First-principles data

GePd3PtSi2SnZr4 (Cm)
functional: r²SCAN0
energy of mixing from Zr4Pt4SnGeSi2 and Zr4Pd4SnGeSi2 in the Pm structure: 1.046 meV/atom